First-principles data

Formula & Symmetry & Theory & Interband ε2 (3 eV) & Interband ε2 (5 eV) \\
\hline
Cu4La3Ge2 & C2/m & r2SCAN meta-GGA & 11 & 8.2 \\